Q: What does HSE06 hybrid DFT give for wurtzite Al0.75Sc0.25N co-doped with Ca (8.33% of cation sites) and Ti (8.33% of cation sites) (σ = 0, single SQS configuration, Al28Sc12Ti4Ca4N48)?
A: The longitudinal sound speed along c at open circuit is 8.55 km/s.

Q: What does DFT (PBEsol) give for P_Co at the coincidence interface of B20 CoSi(001) with O-terminated α-quartz SiO2(0001) (one impurity atom per 1.54 nm², near-coincidence match of 8:7 surface cells, in-plane rotation 0°, misfit accommodated by straining SiO2 2.9% and 1.8%) (remark: not checked against measurements; an idealized interface, with no sites tried inside the SiO2; the partner has distorted; the host has moments that may be an artifact; the interface was relaxed in a higher electronic state; the solute relaxes over 1 Å off that site)?
A: The segregation energy from a substitutional site in bulk CoSi (negative if bound) (most stable site) is -4.91 eV.

Q: What does ωB97M-V//PBE0-D3(BJ) give for gaseous Ni(iPr-fmd)2 (iPr-fmd: N,N'-diisopropylformamidinato) (remark: a ground state's spin is unsure)?
A: The energy of the triplet relative to the singlet is 4.6 kJ/mol.

Q: What does r2SCAN+rVV10 give for H on Te's site in free-standing monolayer 2H-MoTe2 (remark: not checked against measurements)?
A: The formation energy when neutral (from H2 gas and solid Te) is 1.98 eV.

Q: What does DFT (PBEsol) give for wurtzite AlN co-doped with Ca (8.33% of cation sites) and Si (8.33% of cation sites) ((0001)-oriented film at -3% epitaxial strain, biaxial, one Al40Ca4Si4N48 special quasirandom structure, uniform switching through the hexagonal layered (h-BN-type) phase) (remark: not checked against measurements)?
A: The energy of the reversed state relative to the start, with the dopants left in place is 0.8 meV per formula unit and the spontaneous polarization (half the charge switched along c) is 146.4 μC/cm².

Q: What does transition-state theory on r2SCAN+rVV10 give for the reaction Ru(tmm)(CO)3 → C7H5O3Ru* + H* (by C-H scission; Ru(tmm)(CO)3 = tricarbonyl(trimethylenemethane)ruthenium) at a full inhibitor layer of benzaldehyde (bound by benzaldehyde → C7H5O* + ½ H2; 2.5 per nm²), less one molecule per cell, on bare Ru(0001) surface (1.57 nm² supercell, gas pressure 10 Pa) (remark: not checked against measurements; with estimated vibrations)?
A: The Arrhenius activation energy of the reaction from the adsorbed state (250 °C) is 0.33 eV, the log10 of the prefactor of the reaction from the adsorbed state in s⁻¹ (250 °C) is 12.5, the log10 of the rate constant of the reaction from the adsorbed state in s⁻¹ (250 °C) is 9.2, the log10 of the reverse rate constant in s⁻¹ (250 °C) is 8.1 and the log10 of the reaction probability per collision (250 °C) is -1.6.

Q: What does HSE06 on r2SCAN geometries give for an O atom (bonded to 1 In and 2 Ga; 3.21 Å from the defect) at an O vacancy (charge +2; the missing O was bonded to 1 In, 1 Ga and 2 Zn; nearest metals In at 2.4 Å, Zn at 2.4 Å, Ga at 2.6 Å, Zn at 3.0 Å and Zn at 3.2 Å) in InGaZnO4 quenched into the amorphous state at 270 K ps⁻¹ (remark: such values missed their lab check; a learned potential made the glass)?
A: The quadrupole coupling C_Q of ¹⁷O is 5.45 MHz.

Task: estimate the LAK on r2SCAN geometries result for a Zn atom (bonded to 4 O at 1.87 to 2.09 Å) in a-InZnO (In:Zn = 1:1) (defect-free quenched configuration #3) (remark: such values missed their lab check; a learned potential made the glass).
Answer: quadrupole coupling C_Q of ⁶⁷Zn -25.5 MHz

Task: estimate the r2SCAN meta-GGA result for O_i defect in amorphous In-Ga-Zn oxide, cation ratio In:Ga:Zn = 10:1:1 (at a site where it rests at charge 0 as a peroxide ion, with O bonded to Ga at 1.86 Å, In at 2.40 Å, and O bonded to Zn at 2.19 Å, In at 2.20 Å, In at 2.22 Å) (remark: a learned potential made the glass; not checked against measurements, and a related check on crystals missed; one site in one model).
Answer: transition level above valence band (0/-2) 0.42 eV

Task: estimate the transition-state theory on rev-vdW-DF2//r2SCAN+rVV10 result for the reaction SiH3CH3(g) → SiH2CH3* + H* (dissociative adsorption; SiH2CH3 goes to the Ge atom and H to the Si atom) at the two atoms of one dimer (bare Si and bare Ge) on otherwise H-passivated Si(001)-2×1 surface (periodic surface cell, 2.36 nm²) (remark: r2SCAN+rVV10 missed its lab check on barriers).
Answer: log10 of the rate constant of crossing the barrier in s⁻¹ (from the adsorbed state, 800 °C) 10.0 and log10 of the rate constant of crossing the barrier in s⁻¹ (from the adsorbed state, 1000 °C) 10.3

Task: estimate the r2SCAN meta-GGA result for interstitial B in alpha-quartz SiO2 in P3221 (charge -1, atom: B with 1 O at 1.31 Å and 2 Si at 1.96 to 1.98 Å, part of the defect).
Answer: Bader charge of B (ground state) -0.18 e

Task: estimate the PBEsol + Landauer transport result for the Σ57 (445)[1-10] symmetric tilt grain boundary in CsCl-type NiAl (remark: the same calculation in r2SCAN missed its lab check on pure metals' clean boundaries).
Answer: specific resistance 0.634 fΩ m², mean electron reflection probability 40.6 % and Landauer conductance per area 0.6407 ×10¹⁵ S/m²

Task: estimate the scalar-relativistic r2SCAN result for an isolated pair of neutral Ge and Tl atoms (lowest electronic state found).
Answer: highest occupied orbital energy (0.35 Å apart) -3.67 eV, highest occupied orbital energy (0.4 Å apart) -4.98 eV, highest occupied orbital energy (0.45 Å apart) -2.44 eV, highest occupied orbital energy (0.5 Å apart) -2.93 eV, highest occupied orbital energy (0.6 Å apart) -2.38 eV and highest occupied orbital energy (0.7 Å apart) -2.14 eV

Task: estimate the PBEsol + defect scattering theory result for interstitial C in HfSi2 in Cmcm (remark: not checked against measurements).
Answer: residual resistivity in the dilute limit (averaged over directions) 39.1 μΩ cm per at.%

Task: estimate the r2SCAN + a Boltzmann size-effect model result for L12 ZrRh3 (single-crystalline, (001) top surface, I ∥ [100], specularity parameter p = 0 at all surfaces) (remark: not checked against measurements; its bulk resistivity comes from a calculation that missed its lab check).
Answer: thin-film resistivity at 295 K (5 nm thick) 17.7 μΩ cm, thin-film resistivity at 295 K (10 nm thick) 14.9 μΩ cm and thin-film resistivity at 295 K (20 nm thick) 13.3 μΩ cm

Q: What does rev-vdW-DF2//r2SCAN+rVV10 give for MoO2Cl2 adsorbed on a full inhibitor layer of trimethoxy(propyl)silane (bound by Si(nPr)(OMe)3 → SiC5H13O2* + CH3O*; 1.3 per nm²) on clean C54-TiSi2(001) (simulation cell cross-section 1.57 nm²) (remark: not checked against measurements; includes a rearrangement of the surface; the slab has a lower form)?
A: The molecular adsorption energy (negative if bound) is -4.36 eV.

Q: What does HSE06 hybrid DFT give for a Ta substitutional on Al (Ta_Al) in AlN (most stable configuration of each charge state) (remark: not checked against measurements)?
A: The lowest principal value of the elastic dipole (positive if it expands the crystal) (charge +1, Fermi level at the valence band top) is 6.2 eV, the middle principal value of the elastic dipole (positive if it expands the crystal) (charge +1, Fermi level at the valence band top) is 9.1 eV and the highest principal value of the elastic dipole (positive if it expands the crystal) (charge +1, Fermi level at the valence band top) is 9.3 eV.

Task: estimate the HSE06 hybrid DFT result for an O self-interstitial (O_i) in MgO (charge -1, spin 1/2, about D3d symmetry, nucleus: Mg with 6 O at 2.11 to 2.17 Å, 2.63 Å from the atom with the most spin, mean of 2 alike) (remark: this charge is never the stable one; the isotropic part lacks core polarization).
Answer: isotropic ²⁵Mg hyperfine coupling a 0.83 MHz and axial ²⁵Mg hyperfine coupling b (A∥ = a + 2b) -0.22 MHz

Task: estimate the r2SCAN meta-GGA result for θ-Ni2Si in P6_3/mmc, no. 194 (at the r2SCAN equilibrium geometry) (remark: the lattice has imaginary phonons at 295 K in one or more functionals).
Answer: mean Fermi velocity 5.28 ×10⁵ m/s

Q: What does HSE06 hybrid DFT give for an O vacancy near the interface of monoclinic HfO2(001) on amorphous SiO2 (0.6 Å into the amorphous SiO2 from interface 1, at a site bonded to 1 Hf + 1 Si) (remark: one site in one model; a metastable level; this method missed its lab check)?
A: The transition level above valence band of amorphous SiO2 (+1/0) is 3.93 eV and the transition level below conduction band of amorphous SiO2 (+1/0) is 3.54 eV.

Task: estimate the r2SCAN on r2SCAN+rVV10 geometries result for a freestanding ZrO2 membrane with (111) faces and 5 cation layers, derived from the monoclinic P21/c polymorph (adsorbate density 3 H2O/49 Å² on each face) (remark: the same calculation in r2SCAN+rVV10 missed its lab check).
Answer: surface energy (mean of both faces, relative to the crystal and free H2O at 0 K) 0.03 J/m² and energy change from the bare film (per H2O taken up, negative if favorable) -1.345 eV

Q: What does ωB97M-V//PBE0-D3(BJ) give for the gas-phase reaction cyclo[C(CH3)CH2CH2CHCHCH] → cyclo[C(CH3)CH2CHCHCHCH] + H?
A: The reaction enthalpy at 298 K is 311.6 kJ/mol.

Q: What does r2SCAN+rVV10 give for the reaction Si-F + NH3 → Si-NH2 + HF of one molecule with one Si-F bond in FSG (SiOF) with 7 at.% F (modeled as Si36F8O68) (at one 1.58 Å bond picked as typical, with the attacked Si bonded to F at 1.58, O at 1.60, O at 1.61 and O at 1.61 Å, and the leaving F to 1 Si, at the transition state) (remark: the glass is a bond-switching model)?
A: The imaginary wavenumber with the rest of the glass held still is 364 cm-1, the distance from the attacked Si to the leaving F is 2.29 Å, the distance from the attacked Si to the molecule's N is 1.81 Å, the distance from the molecule's N to the transferred H is 1.15 Å and the distance from the leaving F to the transferred H is 1.31 Å.

Task: estimate the r2SCAN+rVV10 result for the reaction GaMe3 → GaMe2* + Me* (GaMe3 = trimethylgallium) at a full inhibitor layer of butanethiol (bound by BuSH → C4H9S* + ½ H2; 5.9 per nm²), less one molecule per cell, on bare Mo(110) surface (simulation cell cross-section 1.54 nm²) (remark: not checked against measurements).
Answer: reaction energy (from the separated reactants to the adsorbed products) -0.71 eV

Q: What does PBE0-D3(BJ)//ωB97X-D3(BJ) give for the gas-phase dissociative ionization e⁻ + Nb(OMe)3 → Nb(OMe)2⁺ + OCH3 + 2 e⁻ (remark: not checked against measurements)?
A: The thermochemical threshold energy at 0 K is 10.52 eV.

Task: estimate the ωB97M-V with measured sublimation enthalpies and rev-vdW-DF2's formation energy of the solid result for the reaction Ir(acac)3(g) + AlCl3(g) + 12 H2(g) → IrAl(s) + 15/2 C2H4(g) + 3 HCl(g) + 6 H2O(g) (acac: acetylacetonate) (remark: this method missed its lab check).
Answer: reaction enthalpy at 298 K 1.42 eV

Task: estimate the HISS result for O vacancy near the amorphous Al2O3/amorphous InGaZn4O7 interface (6.4 Å from interface 1 in a-InGaZn4O7, coordinated by 1 Ga, 1 In and 2 Zn) (remark: one site in one model; the glass itself may hold the carrier; not converged with the cell's size; a lower structure may be missing; the same calculation in HSE06 missed its lab check).
Answer: transition level above valence band of amorphous InGaZn4O7 (+2/0) 2.61 eV

Q: What does DFT (PBEsol) give for tetragonal HfO2:Ti (P42/nmc, Ti at 6.25% of cations) (epitaxially strained to the (111) plane of the polar phase at -1% biaxial strain, in its own lowest-energy orientation, single Hf30Ti2O64 SQS) (remark: not checked against measurements; the tetragonal cell is distorted, and is tetragonal only on average)?
A: The shortest edge of the pseudocubic cell is 5.051 Å, the middle edge of the pseudocubic cell is 5.054 Å and the longest edge of the pseudocubic cell is 5.187 Å.

Q: What does rev-vdW-DF2 give for Al/Rh-terminated RhAl(110) with adsorbed Al(CH2CHCH2)I?
A: The shortest bond from adsorbate Al to surface Rh is 2.37 Å, the shortest bond from adsorbate Al to surface Al is 2.71 Å, the shortest bond from adsorbate C to surface Rh is 2.23 Å, the shortest bond from adsorbate I to surface Rh is 2.86 Å, the longest C-C bond length within the adsorbate is 1.50 Å and the Al-C bond length within the adsorbate is 2.02 Å.

Task: estimate the rev-vdW-DF2 result for the Pt_Si defect at a site 2.1 Å beneath the Ru/Si-terminated (110) surface of CsCl-structured RuSi (remark: this method missed its lab check on pure metals).
Answer: substitution energy (Pt taken from solid Pt, Si returned to solid Si) 2.24 eV and segregation energy (from the like site 4.2 Å deep, negative if this site is favored) -0.27 eV

Q: What does LAK on r2SCAN geometries give for an O atom (bonded to 2 Ga and 2 Zn at 1.83 to 2.47 Å) in amorphous 1:3:6 indium-gallium-zinc oxide (defect-free quenched configuration #4) (remark: such values missed their lab check; a learned potential made the glass)?
A: The quadrupole coupling C_Q of ¹⁷O is 3.28 MHz.

Task: estimate the r2SCAN+rVV10 result for the reaction Si-N + H2O → Si-OH + H-N of one molecule with one Si-N bond in non-crystalline Si4O5N2 (at one 1.84 Å bond picked for a low transition state and for a low product, with the attacked Si bonded to 3 O and 1 N, and the leaving N to 3 Si at angles of 110° and 142° to the bond, at the transition state) (remark: a learned potential made the glass).
Answer: distance from the attacked Si to the leaving N 2.22 Å, distance from the attacked Si to the molecule's O 1.85 Å, distance from the molecule's O to the transferred H 0.98 Å and distance from the leaving N to the transferred H 2.16 Å